Calculated properties

paratellurite (TeO₂), Ag on the Te site (Ag_{Te})
functional: r2SCAN meta-GGA
Bader charge on Ag for defect charge state q = +1: 0.99 e
Bader charge on Ag for defect charge state q = -1: 1.15 e
Bader charge on Ag for defect charge state q = -2: 1.00 e
Bader charge on Ag for defect charge state q = -3: 0.73 e

AgCl(100), top Ag atom (originally bonded to 4 Cl) carrying 2 CO, 1.81 nm² cell
functional: r2SCAN+rVV10
remark: a state may be metastable; the whole slab distorted, so it may not be the real surface
Bader charge on Ag: 0.64 e
sum of the Bader charges of the ligands: 0.06 e
outward displacement of the Ag atom: 1.83 Å
minimum Ag-surface bond length: 2.60 Å
number of remaining Ag–surface bonds: 2

YAG (Y₃Al₅O₁₂) (Ia3̄d, No. 230), Ag on the Y site (Ag_{Y})
functional: r2SCAN meta-GGA
remark: this charge state isn't settled
Bader charge on Ag for defect charge state q = +1: 1.17 e
Bader charge on Ag for defect charge state q = 0: 1.18 e

GaAl3P4 (P-43m), Ag on Ga's site, an ordered alloy
functional: r2SCAN meta-GGA
Bader charge on Ag for defect charge state q = -2: 0.11 e